We ran r2SCAN ΔSCF on r2SCAN+rVV10 geometries on a surface Ge atom (bonded to 5 O; 1.5 Å below the surface's top heavy atom; one of 6 alike) of bare (110)-oriented surface of rutile-structured GeO2 (remark: its lab check passed, but had no case like this; a 3p hole stands in for the 3d one) and found that its ΔBE_initial(Ge 3d5/2) vs. substrate peak is 0.48 eV.
We ran r2SCAN+rVV10 on the etch step *HfF4 + HF(g) → *HfF4-F + H (on 1 O) (HF splitting its H-F bond) on amorphous HfO2 with 6.7 F per nm² (at a site where one Hf atom starts bonded to O at 1.96, O at 2.03, O at 2.03, F at 2.16, F at 2.18, F at 2.25, F at 2.43 Å, 1.19 nm² cell) (remark: one patch of a glass that a learned potential made; one site of one small amorphous model; the saddle covers only a later part of the step; the surface is metastable, as it has a lower form) and found that its difference in zero-point energy between the transition state and the adsorbed state (TS minus adsorbed) is 0.05 eV and its difference in zero-point vibrational energy between the transition state and the separated reactants is 0.11 eV.
We ran HSE on oxygen vacancy near the interface of germanium (001) with Al2O3 (amorphous Al2O3 side, 3.5 Å from Ge/Al2O3 interface 1 at the upper Ge(001) face, site coordinated to 3 Al) (remark: one site in one model; one charge is only metastable; includes a wider rearrangement of the stack; not converged with the cell's size; a lower structure may be missing; this method missed its lab check) and found that its (+2/0) charge transition level above the VBM of amorphous Al2O3 is 3.77 eV and its E_CBM(a-Al2O3) − ε(+2/0) is 1.67 eV.
We ran DD-PBE0 on HSE06 geometries on a Ga dopant on an Al site (Ga_Al) in alpha-Al2O3 [R-3c, rhombohedral] (charge +1, spin 1/2, about C1 symmetry, nucleus: Ga with 5 O at 1.83 to 2.04 Å, part of the defect, 2.4 Å from the atom with the most spin) and found that its e²qQ/h for ⁶⁹Ga is 24.5 MHz and its net unpaired spin inside the atomic Voronoi polyhedron is 0.000 electrons.
We ran r2SCAN-D4//ωB97X-D3(BJ) on the gas-phase dissociative ionization e⁻ + Al(acac)2 → Al(acac)⁺ + acac + 2 e⁻ (acac: acetylacetonato) (remark: not checked against measurements) and found that its minimum energy thermochemically required for the reaction at 0 K is 11.64 eV.
When the aqueous Ge(SiH3)(OH)2-SiH3 + F⁻ reaction (Ge–Si cleavage, SiGe cluster model) (2 additional explicit H₂O, etchant at 1 mol L⁻¹, alternative pathway (direct, no adduct) rather than the lowest found) is calculated with PBE0-D3(BJ)/SMD//B3LYP-D4 (remark: this method missed its lab check; rough, as a constrained structure stands in for a saddle; ωB97M-V's barriers for Ge and SiGe are far above those from measured etch rates), the ΔG‡(25 °C, largest rise from reactants or any earlier minimum) is 107.8 kJ/mol.
We ran PBEsol on HSE06 geometries on B on C's site next to N on C's site in 4H-SiC [P63mc] (4H polytype, charge +1, spin 1/2, on the hexagonal site of C and the quasi-cubic site of C, about C1 symmetry, nucleus: Si with 2 C at 1.87 Å, 1 N at 1.91 Å and 1 B at 1.92 Å, 1.92 Å from the atom with the most spin) and found that its net unpaired spin inside the atomic Voronoi polyhedron is 0.007 electrons.
When gaseous SnH3(vinyl) is calculated with PBE0-D3(BJ), the interatomic distance between the central tin atom and the hydrogen atom of the ligand is 1.710 Å, the interatomic distance between the central tin atom and the carbon atom of the ligand is 2.125 Å, the q(Sn) of the central atom, IAO is 0.70 e and the net atomic charge of the central tin atom by Bader partitioning is 1.45 e.
When the δ-Ni2Si(100) slab in which one Ni atom 0.7 Å below the Ni-terminated surface is replaced by Cu (indices refer to a cell with b < a < c) is calculated with rev-vdW-DF2 (remark: this method missed its lab check on pure metals), the impurity segregation energy, E(this site) − E(same site type 3.8 Å deep) is -0.41 eV.
We ran r2SCAN+rVV10 on a 3-layer stack of BN in Ab Bc Ab stacking (site order bottom to top, uppercase = anion, symmetric double-gate doping, Tel = 300 K, fixed ions, ΔV = V_vac(top) − V_vac(bottom), each extrapolated to the midplane of the outermost atoms) (remark: this method missed its lab check) and found that its step in electrostatic potential with 3×10¹³ free holes per cm² is 0.0 mV, its step in electrostatic potential with 1×10¹³ free holes per cm² is 0.0 mV, its step in electrostatic potential with 0.3×10¹³ free holes per cm² is 0.0 mV and its potential step at zero carrier density is 0.0 mV.
We ran LAK on Ni2CaSi2 [I4/mmm, tetragonal] (structure optimized with r2SCAN) and found that its resistivity–mean free path product for transport along a, constant-λ approximation is 8.74 ×10⁻¹⁶ Ω m², its ρλ along the c axis at constant λ is 11.5 ×10⁻¹⁶ Ω m² and its ρλ (constant λ, from direction-averaged σ) is 9.49 ×10⁻¹⁶ Ω m².
When the reaction Hf(NMe2)4 → C8H23HfN4* + H* (by C-H scission; Hf(NMe2)4 = tetrakis(dimethylamido)hafnium) at a full inhibitor layer of hexafluoroacetylacetone (enol) (bound by Hhfac → C5HO2F6* + ½ H2; 2.7 per nm²) on clean copper (111) surface (surface cell area 1.48 nm²) is calculated with r2SCAN+rVV10 (remark: not checked against measurements; the inhibitors move aside, over an unknown barrier), the apparent activation energy relative to the separated reactants is 0.18 eV, the ETS − EIS, with the adsorbed state as initial state (IS) is 0.82 eV and the energy change of reaction from isolated reactants to adsorbed products is -0.23 eV.
We ran GGA-PBEsol on wurtzite Al0.67Sc0.33N with 4.17% Mg and 4.17% Hf on the cation sublattice (σ = 0, monodomain, single SQS configuration, Al28Sc16Hf2Mg2N48) (remark: the same calculation in r2SCAN+rVV10 missed its lab check) and found that its d33 is 45.2 pm/V, its d31 is -15.9 pm/V, its d15 is -2.4 pm/V and its film piezoelectric modulus d33,f under substrate clamping, along c is 18.54 pm/V.
When a C atom (bonded to H, 2 C and Mg; one of 2 alike) of intact adsorbed MgCp2 on adsorbate-free Ru(0001) (θ = 0.99 nm⁻²) is calculated with PBEsol ΔSCF on r2SCAN+rVV10 geometries (remark: its lab check passed, but had no case like this; partly dissociated, with a bond stretched by over 18%), the Fermi-referenced C 1s XPS binding energy calibrated to a single measured peak is 284.47 eV.
We ran LC-ωPBE-D3(BJ)/SMD//B3LYP-D4 on the aqueous cleavage of the Si-C bond of Si(OSiH3)2(OH)-CH3 (a cluster model of a low-k organosilicate) by water (3 further explicit waters, in pure water, associative path) (remark: this method missed its lab check) and found that its G(reactant complex) − G(separated reactants) at 25 °C is 16.2 kJ/mol, its Gibbs activation energy ΔG‡ of TS1 measured from the separate reactants (2 H transfers with formation of the Si-O bond, 25 °C) is 110.1 kJ/mol, its Gibbs free energy of the intermediate (adduct) relative to the separated reactants at 25 °C is 110.7 kJ/mol, its G(TS2) − ΣG(isolated reactants) for Si–C bond breaking with H transfer at 25 °C is 205.6 kJ/mol and its Gibbs free energy change from the separated reactants to the product complex at 25 °C is -64.9 kJ/mol.
We ran r2SCAN on r2SCAN+rVV10 geometries on intact adsorbed SiH2Cl2 on bare RuAl (110) substrate (θ = 1.00 nm⁻²) (remark: at best metastable, as a reacted form is lower) and found that its work function (WF) of the surface with the adsorbed species is 3.88 eV.